Calculated properties

## cubic Hf1 Pd3 (space group Pm-3m, #221)
r2SCAN meta-GGA results
states at the Fermi level per eV per atom of its element (Hf 5d): 0.12
states at the Fermi level per eV per atom of its element (Pd 4d): 0.027

## Mg2Pt (space group I4/mcm)
r2SCAN meta-GGA results
states at the Fermi level per eV per atom of its element (Pt 5d): 0.089

## hexagonal P4 Rh6 Y1 (space group P-6, #174)
r2SCAN meta-GGA results
states at the Fermi level per eV per atom of its element (Y 4d): 0.34
states at the Fermi level per eV per atom of its element (Rh 4d): 0.49
states at the Fermi level per eV per atom of its element (P 3p): 0.19

## SrRhGe2 (space group Cmcm)
r2SCAN meta-GGA results
states at the Fermi level per eV per atom of its element (Sr 4d): 0.36
states at the Fermi level per eV per atom of its element (Rh 4d): 0.48
states at the Fermi level per eV per atom of its element (Ge 4s): 0.046
states at the Fermi level per eV per atom of its element (Ge 4p): 0.39

## Li2AgMnBr6 (space group P1)
r2SCAN+U+rVV10 results
states at the Fermi level per eV per atom of its element (Ag 4d): 0.39
states at the Fermi level per eV per atom of its element (Mn 3d): 0.16
states at the Fermi level per eV per atom of its element (Br 4p): 0.22

## monoclinic Ca2 O6 Sb1 Sn1 (space group P2₁/m, #11)
r2SCAN meta-GGA results
states at the Fermi level per eV per atom of its element (Ca 3d): 0.011
states at the Fermi level per eV per atom of its element (Sn 5s): 0.030
states at the Fermi level per eV per atom of its element (Sn 5p): 0.025
states at the Fermi level per eV per atom of its element (Sb 5s): 0.32
states at the Fermi level per eV per atom of its element (Sb 5p): 0.031
states at the Fermi level per eV per atom of its element (O 2p): 0.069

## orthorhombic Bi3 La1 Rh1 (space group Pbcm, #57)
r2SCAN+rVV10 results
states at the Fermi level per eV per atom of its element (La 5d): 0.35
states at the Fermi level per eV per atom of its element (La 4f): 0.11
states at the Fermi level per eV per atom of its element (Rh 4d): 0.67
states at the Fermi level per eV per atom of its element (Bi 6s): 0.036
states at the Fermi level per eV per atom of its element (Bi 6p): 0.35

## orthorhombic Fe2 Mo1 V3 (space group Cmmm, #65)
r2SCAN meta-GGA results
states at the Fermi level per eV per atom of its element (V 3d): 0.83
states at the Fermi level per eV per atom of its element (Mo 4d): 0.24
states at the Fermi level per eV per atom of its element (Fe 3d): 0.41

## cubic Au1 Cu1 In1 Pd1 (space group F-43m, #216)
r2SCAN meta-GGA results
states at the Fermi level per eV per atom of its element (Pd 4d): 0.23
states at the Fermi level per eV per atom of its element (Cu 3d): 0.090
states at the Fermi level per eV per atom of its element (Au 5d): 0.096
states at the Fermi level per eV per atom of its element (In 5s): 0.092
states at the Fermi level per eV per atom of its element (In 5p): 0.44

## tetragonal Ca2 Ga2 Sr1 (space group P4/mbm, #127)
r2SCAN meta-GGA results
states at the Fermi level per eV per atom of its element (Sr 4d): 0.59
states at the Fermi level per eV per atom of its element (Ca 3d): 0.38
states at the Fermi level per eV per atom of its element (Ga 4s): 0.017
states at the Fermi level per eV per atom of its element (Ga 4p): 0.69

## tetragonal Ag3 Ba2 Bi4 Y1 (space group P-4m2, #115)
r2SCAN+rVV10 results
states at the Fermi level per eV per atom of its element (Ba 5d): 0.45
states at the Fermi level per eV per atom of its element (Y 4d): 1.50
states at the Fermi level per eV per atom of its element (Ag 4d): 0.032
states at the Fermi level per eV per atom of its element (Bi 6s): 0.020
states at the Fermi level per eV per atom of its element (Bi 6p): 0.18

## tetragonal Ir5 Rh4 V4 (space group I4/m, #87)
r2SCAN meta-GGA results
states at the Fermi level per eV per atom of its element (V 3d): 1.09
states at the Fermi level per eV per atom of its element (Rh 4d): 0.72
states at the Fermi level per eV per atom of its element (Ir 5d): 0.53